DFT results

With DFT-r2SCAN, we obtain for Pt2CdZn (P4/mmm) an electrical resistivity due to phonon scattering at 300 K in the direction of highest conductivity, calculated with r²SCAN of 2.74 uOhm cm, a resistivity ratio of the least conductive to the most conductive direction at the r2SCAN level of 1.43, a phonon-limited electrical resistivity at 77 K from the Ziman formula of 0.68 uOhm cm, a phonon-limited (1/ρ)(dρ/dT) at T = 300 K from r2SCAN of 0.347 % per K, a τ_Drude (300 K, r2SCAN) of 27.7 fs and a r2SCAN plasma frequency of 7.18 eV.
Experimentally, Ga2O3 (C2/m) has an electronic permittivity of 3.7 (square of refractive index). Calculations on orthorhombic κ-Ga₂O₃ with DFT-r2SCAN yield a high-frequency dielectric constant ε_∞ of 3.89, a frequency of the lowest-lying optic mode at the zone centre of 78 cm⁻¹, an ω_max(Γ) with LO–TO splitting of 778 cm⁻¹ and a mean polar phonon frequency of 144 cm⁻¹.
Calculations on orthorhombic RbSeO₂F (Pna2₁, No. 33) (NM calculation) with DFT-r2SCAN yield a ΔE_f of -1.66 eV/atom.
Calculations on tetragonal Sc₇Ru₆Cl₂ (I4/mmm, No. 139) (wavelength: 633, thickness: 10) with r2SCAN+rVV10, for the best-conducting or the mean polarisation yield a ħω_p of the lowest plasmon (most conductive polarisation or polarisation average) of 10.85 eV.
With DFT-r2SCAN, we obtain for monoclinic RbB₃O₅ (C2, No. 5) a high-frequency dielectric constant ε_∞ of 2.49, a lowest optic-mode frequency ω_opt,min of 107 cm⁻¹, an ω_max(Γ) with LO–TO splitting of 1495 cm⁻¹ and a Reststrahlen band width (Re ε < 0) within 770–1250 cm⁻¹ of 0 cm⁻¹.
With r2SCAN+rVV10, we obtain for monoclinic Bi₂NbSbO₈ (C2, No. 5) a volume per atom of 13.1 A^3/atom.
With r2SCAN with spin-orbit coupling, we obtain for cubic Rb₂SBr₆ (Fm-3m, No. 225) a r2SCAN valence-band split-off energy of 0.270 eV, a r²SCAN spin-splitting energy ΔE at the VBM of 0.000 meV, an α_R (VBM, r2SCAN) of 0.00 eV Å, a r2SCAN spin splitting at the conduction band minimum of 0.000 meV and a Rashba coupling strength α_R at the bottom of the conduction band in r2SCAN of 0.00 eV Å.
With r2SCAN, for the best-conducting or the mean polarisation, we obtain for cubic Ca₂PtIn (Fm-3m, No. 225) a ħω_p of the lowest plasmon (most conductive polarisation or polarisation average) of 10.92 eV.
Calculations on orthorhombic LiIn₂SbO₆ (Pmn2₁, No. 31) with DFT-r2SCAN yield a volume per atom of 12.2 A^3/atom.
Calculations on rhombohedral Pb₃TiO₆ (R3, No. 146) with DFT-r2SCAN yield a static relative permittivity of 20.9.
Calculations on rhombohedral LaCdAsI₂ (R3m, No. 160) with r2SCAN+rVV10 yield a volume per atom of 35.4 A^3/atom.
With optB86b-vdW, we obtain for trigonal Bi₂Sn₂PoTe₄ (P-3m1, No. 164) a volume per atom of 34.0 A^3/atom.
With r2SCAN+rVV10, we obtain for orthorhombic Cs₂PdI₄Br₂ (Imm2, No. 44) a net spin moment of 0.00 μ_B/atom.
Calculations on orthorhombic Ga₂AsSeCl (Pmn2₁, No. 31) with DFT-r2SCAN yield an energy separation between the highest and second-highest valence bands at the VBM k-point of 0.55 eV, a minimum energy separation to the next conduction band for states near the CBM of 0.58 eV, a smallest separation ΔE_min to the next band for near-edge hole states of 0.30 eV and an average intralayer effective mass of electrons at the r²SCAN level of 0.19 mₑ.
Calculations on hexagonal LiBaSb (P6₃/mmc, No. 194) with G₀W₀@r2SCAN yield a calculated G₀W₀ quasiparticle gap to which the spectrum is aligned of 1.64 eV and a bandgap calculated with G0W0 of 1.64 eV.
Calculations on La3Sn (Pm-3n) with r2SCAN+rVV10 yield a V_zz(La) of 20.92 10²¹ V/m², a lanthanum quadrupole asymmetry parameter of 0.00 and a ¹³⁹La ν_NQR (highest transition) of 22.33 MHz.
Calculations on monoclinic PdTe₃Se₂ (Cm, No. 8) (NM calculation) with r2SCAN+rVV10 yield a calculated VBM–CBM gap of 0.00 eV.
With r2SCAN, from the Fermi surface, we obtain for orthorhombic HfTiV₂Ga₂ (Amm2, No. 38) a directionally averaged Drude plasma energy of 2.36 eV.
With DFT-r2SCAN, we obtain for orthorhombic CrP₂ (Pnnm, No. 58) a volume per atom of 15.1 A^3/atom.
With r2SCAN+rVV10, we obtain for hexagonal CdXe₃ (P6₃/mmc, No. 194) a ΔE_f of 0.15 eV/atom.
Calculations on Sb2Se2S (R-3m) with r2SCAN, of the electrons alone, at long wavelengths yield an optical index n of 4.189 and a n_max − n_min of 1.440.
With DFT-HSE06, we obtain for orthorhombic Na₄Mg₄Bi₃Sb (Pmc2₁, No. 26) a calculated VBM–CBM gap of 0.90 eV.
Calculations on hexagonal CaInGa (P6₃mc, No. 186) with r2SCAN, from the optical spectrum yield a plasma frequency of the conduction electrons of 1.85 eV.
With DFT-r2SCAN, we obtain for tetragonal Y₅PdTe₄ (I4/m, No. 87) a total solar absorptance of a smooth, flat surface of 62 %, a plasmonic figure of merit −ε′/ε″ at 633 nm of 0.00, a R at 633 nm of 30 %, a luminous transmittance in daylight (10 nm film) of 53 %, a polarised reflectance contrast ΔR at 633 nm of 4 points and a second-highest principal plasma energy divided by the highest of 1.